At the hybrid DFT (HSE06) level, Cr incorporated on the Si sublattice (Cr_Si) in beta-Si₃N₄ (N↑ − N↓ equivalent to 2 μB at q = 0 and 3 μB at q = -1) (remark: such barriers missed their lab check, and real ones can be far lower) shows an activation barrier for capture of an electron at charge 0, Marcus model of 1.58 eV and a hole capture barrier from Marcus theory (initial charge state -1) of 0.81 eV. According to hybrid DFT (HSE06), Ag incorporated on the Ga sublattice (Ag_Ga) in wurtzite GaN (N↑ − N↓ equivalent to 2 μB at q = 0 and 1 μB at q = -1) (remark: such barriers missed their lab check, and real ones can be far lower) has an activation barrier for capture of an electron at charge 0, Marcus model of 1.56 eV and a hole capture barrier from Marcus theory (initial charge state -1) of 0.42 eV. According to HISS, Tc incorporated on the Si sublattice (Tc_Si) in 4H-SiC (#186) (at the k site of Si, total magnetic moment 2 μ_B for q = +1 and 1 μ_B for q = 0) (remark: such barriers missed their lab check, and real ones can be far lower) has an activation barrier for capture of an electron at charge +1, Marcus model of 2.24 eV, a ΔE_b for hole capture, q = 0 (classical, from potential energy curves along the configuration coordinate) of 2.26 eV and a hole capture barrier from Marcus theory (initial charge state 0) of 2.18 eV. According to HISS, Nb incorporated on the Si sublattice (Nb_Si) in α-quartz SiO₂ (#154) (N↑ − N↓ equivalent to 2 μB at q = -1 and 1 μB at q = -2) (remark: one vibration describes it poorly; from an extrapolated curve; such barriers missed their lab check, and real ones can be far lower) has an activation barrier for capture of an electron at charge -1, Marcus model of 0.63 eV and a hole capture barrier from Marcus theory (initial charge state -2) of 1.45 eV.